First-principles data

| crystal | case | functional | remark | result |
|---|---|---|---|---|
| amorphous multicomponent oxide with In, Ga and Zn cations in a mole ratio of 2:1:2 | In atom (bonded to 5 O; 3.88 Å from the defect) at interstitial H (charge -1; as a hydroxyl; nearest metals Zn at 2.4 Å, In at 2.5 Å, Zn at 2.7 Å, In at 2.9 Å and In at 3.0 Å) | r²SCAN | such values missed their lab check, which had only other elements; a learned potential made the glass; it may ionize in a larger cell; metals trap two of the electrons, and in HSE06 such forms are almost never as stable as charge +1 | QCC C_Q for In-115 282 MHz; ηQ 0.11 |
| non-crystalline In-Zn oxide of metal composition In:Zn = 5:1 | In atom (bonded to 6 O; to 5 O without the defect; 2.70 Å from the defect) at interstitial H (charge +1; as a hydroxyl; nearest metals Zn at 2.5 Å, Zn at 2.5 Å, In at 2.7 Å, In at 2.7 Å and In at 2.8 Å) | HSE06 on r²SCAN geometries | such values missed their lab check, which had only other elements; a learned potential made the glass | QCC C_Q for In-115 223 MHz |
| non-crystalline In-Ga oxide of metal composition In:Ga = 1:1 | In atom (bonded to 5 O; 3.78 Å from the defect) at an O vacancy (charge +2; the missing O was bonded to 2 In and 2 Ga; nearest metals Ga at 2.0 Å, Ga at 2.1 Å, In at 2.4 Å, In at 2.5 Å and Ga at 3.2 Å) | HSE06 on r²SCAN geometries | such values missed their lab check, which had only other elements; a learned potential made the glass | QCC C_Q for In-115 -221 MHz |
| amorphous In-Ga oxide (In:Ga = 2:1) | In atom (bonded to 5 O and 1 H; to 6 O without the defect; 1.86 Å from the defect) at an O vacancy holding one H (charge +1; as H on metal; the missing O was bonded to 2 In and 2 Ga; nearest metals In at 1.9 Å, Ga at 2.0 Å, In at 2.1 Å, Ga at 2.9 Å and Ga at 3.6 Å) | LAK on r²SCAN geometries | such values missed their lab check, which had only other elements; a learned potential made the glass; includes a lasting rearrangement of the glass | QCC C_Q for In-115 147 MHz |
| amorphous multicomponent oxide with In, Ga and Zn cations in a mole ratio of 2:3:1 | In atom (bonded to 4 O; to 5 O without the defect; 2.62 Å from the defect) at an O vacancy holding two H (charge +2; as one H on metal and a hydroxyl; the missing O was bonded to 1 In and 2 Ga; nearest metals Ga at 1.8 Å, In at 2.2 Å, Ga at 2.5 Å, Ga at 3.4 Å and Ga at 3.8 Å) | LAK on r²SCAN geometries | such values missed their lab check, which had only other elements; a learned potential made the glass | QCC C_Q for In-115 431 MHz |
| amorphous multicomponent oxide with In, Ga and Zn cations in a mole ratio of 4:1:1 | In atom (bonded to 6 O; 2.80 Å from the defect) at interstitial H (charge +1; as a hydroxyl; nearest metals In at 2.7 Å, Zn at 2.7 Å, Zn at 2.8 Å, In at 2.8 Å and In at 2.9 Å) | HSE06 on r²SCAN geometries | such values missed their lab check, which had only other elements; a learned potential made the glass | QCC C_Q for In-115 180 MHz |
| amorphous In-Zn oxide (In:Zn = 2:1) | In atom (bonded to 6 O; to 5 O without the defect; 3.44 Å from the defect) at an O vacancy holding two H (charge 0; as two H on metals; the missing O was bonded to 1 In and 2 Zn; nearest metals Zn at 2.0 Å, In at 2.1 Å, Zn at 2.3 Å, In at 3.4 Å and In at 3.4 Å) | r²SCAN | such values missed their lab check, which had only other elements; a learned potential made the glass | QCC C_Q for In-115 -260 MHz; ηQ 0.49 |
| amorphous multicomponent oxide with In, Ga and Zn cations in a mole ratio of 2:1:3 | In atom (bonded to 6 O at 2.11 to 2.53 Å), defect-free quenched configuration #6 | HSE06 on r²SCAN geometries | such values missed their lab check, which had only other elements; a learned potential made the glass | QCC C_Q for In-115 154 MHz |
| amorphous multicomponent oxide with In, Ga and Zn cations in a mole ratio of 10:1:1 | In atom (bonded to 5 O; to 6 O without the defect; 2.39 Å from the defect) at an O vacancy (charge +2; the missing O was bonded to 2 In and 1 Zn; nearest metals In at 2.4 Å, Zn at 2.5 Å, In at 2.6 Å, In at 3.3 Å and In at 3.6 Å) | r²SCAN | such values missed their lab check, which had only other elements; a learned potential made the glass; the structure isn't a minimum in HSE06; includes a lasting rearrangement of the glass | QCC C_Q for In-115 187 MHz; ηQ 0.36 |
| amorphous multicomponent oxide with In, Ga and Zn cations in a mole ratio of 1:4:1 | In atom (bonded to 5 O at 2.00 to 2.24 Å), defect-free quenched configuration #7 | HSE06 on r²SCAN geometries | such values missed their lab check, which had only other elements; a learned potential made the glass | QCC C_Q for In-115 145 MHz |
| non-crystalline In-Zn oxide of metal composition In:Zn = 1:1 | In atom (bonded to 6 O at 2.11 to 2.31 Å) (the lower in coupling of 2 such), defect-free quenched configuration #5 | HSE06 on r²SCAN geometries | such values missed their lab check, which had only other elements; a learned potential made the glass; the sign means little, as η is near 1 | QCC C_Q for In-115 -106 MHz |
| amorphous multicomponent oxide with In, Ga and Zn cations in a mole ratio of 3:1:1 | In atom (bonded to 6 O; 3.33 Å from the defect) at interstitial H (charge +1; as a hydroxyl; nearest metals In at 2.4 Å, Zn at 2.6 Å, In at 2.6 Å, In at 2.9 Å and Ga at 3.0 Å) | LAK on r²SCAN geometries | such values missed their lab check, which had only other elements; a learned potential made the glass; the sign means little, as η is near 1 | QCC C_Q for In-115 -120 MHz |
| amorphous In-Ga oxide (In:Ga = 1:2) | In atom (with a share of the trapped electrons; neighbours O at 2.09, 2.13, 2.17 and 2.32 Å; nearest metal Ga at 2.59 Å; 1.65 Å from the defect) at an O vacancy (charge 0; the missing O was bonded to 3 In and 1 Ga; nearest metals In at 1.7 Å, Ga at 2.1 Å, In at 2.3 Å, In at 2.4 Å and Ga at 3.0 Å) | LAK on r²SCAN geometries | such values missed their lab check, which had only other elements; a learned potential made the glass | QCC C_Q for In-115 -257 MHz; ηQ 0.38 |
| amorphous multicomponent oxide with In, Ga and Zn cations in a mole ratio of 3:2:1 | In atom (bonded to 6 O; 3.32 Å from the defect) at interstitial H (charge +1; as a hydroxyl; nearest metals Zn at 2.3 Å, Ga at 2.4 Å, In at 2.6 Å, Ga at 3.0 Å and In at 3.0 Å) | r²SCAN | such values missed their lab check, which had only other elements; a learned potential made the glass | QCC C_Q for In-115 254 MHz; ηQ 0.17 |
| non-crystalline In-Ga oxide of metal composition In:Ga = 1:5 | In atom (bonded to 6 O at 2.03 to 2.43 Å), defect-free quenched configuration #8 | r²SCAN | such values missed their lab check, which had only other elements; a learned potential made the glass | QCC C_Q for In-115 -306 MHz; ηQ 0.79 |
| amorphous In2O3 | In atom (bonded to 5 O at 2.06 to 2.26 Å), defect-free, quenched sample 5 | HSE06 on r²SCAN geometries | such values missed their lab check, which had only other elements; a learned potential made the glass | QCC C_Q for In-115 131 MHz |
| amorphous multicomponent oxide with In, Ga and Zn cations in a mole ratio of 3:1:2 | In atom (bonded to 6 O; 3.87 Å from the defect) at an O vacancy holding one H (charge -1; as H on metal; the missing O was bonded to 1 In and 2 Zn; nearest metals Zn at 1.8 Å, In at 1.9 Å, Zn at 1.9 Å, In at 3.1 Å and Ga at 3.5 Å) | LAK on r²SCAN geometries | such values missed their lab check, which had only other elements; a learned potential made the glass; it may ionize in a larger cell; metals trap two of the electrons, and in HSE06 such forms are almost never as stable as charge +1 | QCC C_Q for In-115 -108 MHz |
| amorphous multicomponent oxide with In, Ga and Zn cations in a mole ratio of 5:1:3 | In atom (bonded to 5 O; 3.93 Å from the defect) at an O vacancy holding one H (charge -1; as H on metal; the missing O was bonded to 3 In and 1 Zn; nearest metals In at 2.0 Å, In at 2.0 Å, Zn at 2.3 Å, In at 2.5 Å and In at 3.7 Å) | r²SCAN | such values missed their lab check, which had only other elements; a learned potential made the glass; it may ionize in a larger cell; metals trap two of the electrons, and in HSE06 such forms are almost never as stable as charge +1 | QCC C_Q for In-115 255 MHz; ηQ 0.46 |
| non-crystalline In-Ga oxide of metal composition In:Ga = 3:1 | In atom (bonded to 5 O at 2.09 to 2.22 Å) (the lower in coupling of 2 such), defect-free quenched configuration #6 | r²SCAN | such values missed their lab check, which had only other elements; a learned potential made the glass | QCC C_Q for In-115 152 MHz; ηQ 0.33 |